formula, space group, functional, result
BiPaV2O8, I-4m2, r2SCAN, m(Pa) 0.22 μB
La2Au2Bi, P4/mbm, r²SCAN+rVV10, maximum ρλ over the transport axes 25.5 ×10⁻¹⁶ Ω m²
RbK2CrCl6, P21/c, r²SCAN+U+rVV10, average Rb Bader charge 0.86 e; average K Bader charge 0.87 e; average Cr Bader charge 1.69 e; average Cl Bader charge -0.71 e
Mg17AgZn11, Cm, r2SCAN, Zn–Zn nearest-neighbor distance 2.57 Å; Ag–Zn nearest-neighbor distance 2.65 Å; Mg–Ag nearest-neighbor distance 2.80 Å; Mg–Zn nearest-neighbor distance 2.80 Å; Mg–Mg nearest-neighbor distance 2.95 Å
La4SbAs2, Cmcm, r²SCAN+rVV10, modulus of rigidity (G) 25.9 GPa; elastic modulus (E) 67.5 GPa; Poisson ratio 0.30; D_calc 6.05 g cm⁻³; bulk modulus B 56.6 GPa; universal anisotropy index (5G_V/GR + KV/KR − 6) 0.80
EuLu2Po4, P2/m, r²SCAN+rVV10, per-atom electron population of the occupied Eu(5d) states 1.4; normalized first moment of the occupied Eu 5d projected density of states about EF -4.12 eV; per-atom electron population of the occupied Eu(4f) states 7.0; normalized first moment of the occupied Eu 4f projected density of states about EF -0.22 eV; per-atom electron population of the occupied Lu(5d) states 1.9; normalized first moment of the occupied Lu 5d projected density of states about EF -3.41 eV
CsUSe2, R-3m, r²SCAN+rVV10, magnetization 0.26 T; P(EF) 100 %
Sr2NiPt3Al4, P-4m2, r2SCAN, average Sr Bader charge 1.40 e; average Ni Bader charge -1.10 e; average Pt Bader charge -2.86 e; average Al Bader charge 1.72 e